With HSE06-D3(BJ)//r²SCAN+rVV10, we obtain for the reaction Ru(dmpd)* + H2 → RuH* + Hdmpd on methylated amorphous SiO2 (a model of SiOCH), with 2.8 Si-CH3 and 1.4 OH per nm², carrying the product of O-H* + Ru(dmpd)2 → O-Ru(dmpd)* + Hdmpd (1.45 nm² of surface per supercell) (remark: not checked against measurements; one patch of a glass that a learned potential made; the precursor's own reaction is doubtful; the slab may have a lower form) an E(adsorbed products) − E(separated reactants) of -0.40 eV, a ΔE, separated reactants → separated products of 2.78 eV, an energy of the separated products relative to the separated reactants, with surface annealing of 2.42 eV and an E_des of the gaseous product of 3.19 eV.
With optB88-vdW//r²SCAN+rVV10, we obtain for the reaction Ru(tmm)(CO)3 → C7H5O3Ru* + H* (by C-H scission; Ru(tmm)(CO)3 = tricarbonyl(trimethylenemethane)ruthenium) at a full inhibitor layer of phenylphosphonic acid (bound by PhPO3H2 → PC6H6O3* + ½ H2; 1.9 per nm²) on bare Ru(0001) (1.57 nm² cell) (remark: not checked against measurements; the inhibitors move aside, over an unknown barrier) an E(adsorbed products) − E(separated reactants) of 0.70 eV.
Calculations on the reaction O-H* + Mo(NMe2)4 → O-Mo(NMe2)3* + HNMe2 (Mo(NMe2)4 = tetrakis(dimethylamido)molybdenum) on amorphous HfO2 with 6.7 OH/nm² (1.19 nm² of surface per supercell) with optB88-vdW//r²SCAN+rVV10 (remark: not checked against measurements; one patch of a glass that a learned potential made; the path was followed in a higher electronic state) yield an E(adsorbed products) − E(separated reactants) of -1.99 eV and an E_des of the gaseous product of 0.91 eV.
With rev-vdW-DF2//r²SCAN+rVV10, we obtain for the reaction MoO2(acac)2 → MoC10H14O5* + O* (MoO2(acac)2 = bis(acetylacetonato)dioxomolybdenum) on Si(100)-(2×1), with one H on each dimer atom (2.36 nm² cell) (remark: not checked against measurements; other bonds change too) an E(adsorbed products) − E(separated reactants) of -1.45 eV.
With r²SCAN+rVV10, we obtain for the reaction HfCp2Cl2 → Hf(C5H5)2Cl* + Cl* (HfCp2Cl2 = dichlorobis(cyclopentadienyl)hafnium) on bare cubic TaN(100), distorted (1.54 nm² of surface per supercell) (remark: not checked against measurements; a structure isn't fully relaxed; the ideal slab's distortion is peculiar to this cell) an E(adsorbed products) − E(separated reactants) of -2.93 eV.
Calculations on the reaction Ru(EtCp)2 → C14H17Ru* + H* (by C-H scission, on the surface's metal atoms; Ru(EtCp)2 = bis(ethylcyclopentadienyl)ruthenium) at a full inhibitor layer of butanethiol (bound by BuSH → C4H9S* + ½ H2; 5.0 per nm²), less one molecule per cell, on Mo(110) + (2×1)-O(3-fold hollow) at θ = 1/2 (1.82 nm² of surface per supercell) with optB88-vdW//r²SCAN+rVV10 (remark: not checked against measurements; the reference layer relaxed to a lower form) yield an E(adsorbed products) − E(separated reactants) of 1.38 eV.
Calculations on the reaction O-[C6H11]* + Hf(NMe2)4 → O-Hf(NMe2)3* + [C6H11]NMe2* (Hf(NMe2)4 = tetrakis(dimethylamido)hafnium) at a full inhibitor layer of 3-hexyne (bound by hexyne + H* → C6H11*; 2.8 per nm²), less one molecule per cell, on native cobalt oxide, modelled as wurtzite CoO(0001) with 5.7 bridging OH/nm² (1.40 nm² of surface per supercell) with optB88-vdW//r²SCAN+rVV10 (remark: not checked against measurements; this method nearly closes the oxide's gap) yield an E(adsorbed products) − E(separated reactants) of -0.89 eV.
With optB88-vdW//r²SCAN+rVV10, we obtain for the reaction MoO2Cl2 → MoO2Cl* + Cl* on W(110) + (2×1)-O(3-fold hollow) at θ = 1/2 (1.13 nm² of surface per supercell) (remark: not checked against measurements; a structure isn't fully relaxed; other bonds change too) a reaction energy to the adsorbed products relative to the separated reactants (annealed surface) of -2.37 eV.
With RPBE//r²SCAN+rVV10, we obtain for the reaction BuSH → SBu* + H* (by S-H scission; BuSH = butanethiol) on clean (110)-oriented NiAl surface (0.92 nm² of surface per supercell) (remark: not checked against measurements) a reaction energy to the adsorbed products relative to the separated reactants (annealed surface) of -0.61 eV.
With r²SCAN+rVV10, we obtain for the reaction NH2* + ethanedithiol → C2H5S2* + NH3 (ethanedithiol = 1,2-ethanedithiol) on amorphous Si3N4 with surface densities of 4.3 NH2 and 4.3 NH per nm² (1.16 nm² of surface per supercell) (remark: not checked against measurements; its edge-sharing tetrahedra may be unusually reactive; one patch of a glass that a learned potential made; the slab has a lower form) an E(adsorbed products) − E(separated reactants) of -0.72 eV and an E_des of the gaseous product of 0.52 eV.
With optB88-vdW//r²SCAN+rVV10, we obtain for the reaction MoO2Cl2 → MoO2Cl* + Cl* (opening one of the surface's Si-Ge bonds) on 2×1 reconstruction of the Si0.5Ge0.5 (100) surface terminated with one hydrogen per dimerized atom (1.22 nm² of surface per supercell) (remark: not checked against measurements; one random arrangement of the alloy) an E(adsorbed products) − E(separated reactants) of -0.32 eV.
With HSE06-D3(BJ)//r²SCAN+rVV10, we obtain for the reaction MoCl5 → MoCl4* + Cl* on amorphous Al2O3 with 7.2 F per nm² (1.11 nm² cell) (remark: not checked against measurements; one patch of a glass that a learned potential made; the slab has a lower form) an E(adsorbed products) − E(separated reactants) of -1.30 eV.
Calculations on the reaction SiMe2Cl2 → SiMe2Cl* + Cl* (SiMe2Cl2 = dichlorodimethylsilane) on clean copper (111) surface (0.88 nm² of surface per supercell) with r²SCAN+rVV10 (remark: not checked against measurements) yield an E(adsorbed products) − E(separated reactants) of -1.17 eV.
With rev-vdW-DF2//r²SCAN+rVV10, we obtain for the reaction Ru(chd)(CO)2* + H2 → Ru(chd)(CO)2(H2) (which leaves the surface) on AlN(0001), with NH2 on three in four of the top Al atoms and NH3 on the rest, carrying the product of Ru(chd)(CO)3 → Ru(chd)(CO)2* + CO (1.00 nm² of surface per supercell) (remark: not checked against measurements; the gaseous product is hardly bound there; the polar slab has an unscreened field; the surface rearranged as it relaxed) an E(adsorbed products) − E(separated reactants) of -0.10 eV.
Calculations on the reaction Ru(EtCp)2 → C14H17Ru* + H* (by C-H scission; Ru(EtCp)2 = bis(ethylcyclopentadienyl)ruthenium) on Ru(0001) surface covered by disordered RuO2 with 3.8 OH/nm² (Ru native-oxide model) (1.57 nm² of surface per supercell) with RPBE//r²SCAN+rVV10 (remark: not checked against measurements; its electronic state is in doubt; one patch of a glass that a learned potential made) yield an E(adsorbed products) − E(separated reactants) of 0.29 eV.
Calculations on the reaction Ru(acac)2* + H2 → RuH(acac)* + Hacac on amorphous Ta2O5 with 4.7 OH per nm², carrying the product of O-H* + Ru(acac)3 → O-Ru(acac)2* + Hacac (1.27 nm² of surface per supercell) with HSE06-D3(BJ)//r²SCAN+rVV10 (remark: not checked against measurements; a structure isn't fully relaxed; one patch of a glass that a learned potential made; the slab has a lower form) yield an E(adsorbed products) − E(separated reactants) of 0.48 eV and a ΔE, separated reactants → separated products of 0.98 eV.
With rev-vdW-DF2//r²SCAN+rVV10, we obtain for the reaction Hf(NMe2)4 → C8H23HfN4* + H* (by C-H scission; Hf(NMe2)4 = tetrakis(dimethylamido)hafnium) at a full inhibitor layer of butylphosphonic acid (bound by BuPO3H2 → PC4H10O3* + ½ H2; 4.8 per nm²), less one molecule per cell, on clean platinum (111) surface (1.67 nm² of surface per supercell) (remark: not checked against measurements; other bonds change too; the reference layer relaxed to a lower form) an E(adsorbed products) − E(separated reactants) of -2.50 eV.
Calculations on the reaction Ru(PhEt)(Et-chd) → Ru(PhEt)* + Et-chd (with further changes of bonds; Ru(PhEt)(Et-chd) = (1-ethyl-1,4-cyclohexadiene)(ethylbenzene)ruthenium) on (0001) face of 4H-SiC with a single OH on every outermost silicon (0.98 nm² of surface per supercell) with HSE06-D3(BJ)//r²SCAN+rVV10 (remark: not checked against measurements; on the hexagonally stacked one of this polytype's two terraces; other bonds change too) yield a ΔE, separated reactants → separated products of 1.80 eV.
Calculations on the reaction [C2H5S]* + Ru(EtCp)2 → EtCp* + [C2H5S]Ru(EtCp) (Ru(EtCp)2 = bis(ethylcyclopentadienyl)ruthenium) at a full inhibitor layer of ethanethiol (bound by EtSH → C2H5S* + ½ H2; 5.0 per nm²), less one molecule per cell, on clean (100)-oriented TiN surface (1.78 nm² of surface per supercell) with optB88-vdW//r²SCAN+rVV10 (remark: not checked against measurements) yield a ΔE, separated reactants → separated products of 2.57 eV.
With rev-vdW-DF2//r²SCAN+rVV10, we obtain for the reaction Ru(PhEt)(Et-chd) → Ru(PhEt)* + Et-chd* (with further changes of bonds; Ru(PhEt)(Et-chd) = (1-ethyl-1,4-cyclohexadiene)(ethylbenzene)ruthenium) on bare C54-TiSi2(001) slab (1.57 nm² of surface per supercell) (remark: not checked against measurements; other bonds change too; the slab has a lower form) an E(adsorbed products) − E(separated reactants) of -3.21 eV.
Calculations on the reaction MoO2Cl2 → MoOCl2* + O* on clean rhodium (111) surface (0.99 nm² of surface per supercell) with RPBE//r²SCAN+rVV10 (remark: not checked against measurements; its electronic state is in doubt; r2SCAN+rVV10's magnetism here may be an artefact) yield an E(adsorbed products) − E(separated reactants) of 0.29 eV.